{"formula": "SiC", "sg": "P63mc", "case": "Cr on Si's site at the threading edge (a-type) dislocation, 4H polytype, Burgers vector 1/3⟨11-20⟩, line along [0001], glide plane (1-100), lowest core structure found, one defect per 10.1 Å of line", "xc": "HSE06 on r2SCAN geometries", "remark": "not checked against measurements", "most stable charge state at the dislocation core with the Fermi level at mid-gap [e]": -1, "ground-state charge of the defect in bulk material away from the dislocation, E_F at the middle of the band gap [e]": 0.00, "ε(0/-1) − E_VBM,bulk at the core [eV]": 1.27, "bulk defect level (+1/0) above E_v [eV]": 0.03, "bulk defect level (0/-1) above E_v [eV]": 2.35, "bulk defect level (-1/-2) above E_v [eV]": 3.00}
{"formula": "silicon", "sg": "Fd-3m", "case": "cadmium on the silicon site at the undissociated screw dislocation, Burgers vector 1/2⟨110⟩, line along ⟨110⟩, core structure: glide set, reconstructed with a double period, one defect per 15.4 Å of line", "xc": "HSE06 on r2SCAN geometries", "remark": "not checked against measurements", "most stable charge state at the dislocation core with the Fermi level at mid-gap [e]": 0.00, "ground-state charge of the defect in bulk material away from the dislocation, E_F at the middle of the band gap [e]": -1, "ε(0/-1) − E_VBM,bulk at the core [eV]": 0.79, "bulk defect level (+1/0) above E_v [eV]": 0.20, "bulk defect level (0/-1) above E_v [eV]": 0.47, "bulk defect level (-1/-2) above E_v [eV]": 0.83}